DFT results

rhombohedral Cs2O8Se2Sr [R-3m, No. 166]; DFT-HSE06; volume 18.3 Å³ per atom
monoclinic Co5Cr(100) [C2/m, No. 12], slab thickness = 14.7 Å; DFT-r2SCAN (remark: doubtful); mean density of states in a window of roughly ±0.2 eV centred on E_F 0.926 states/eV per atom; spin polarization ratio near the Fermi energy -45.37 %; maximum atom-resolved spin moment 2.900 μB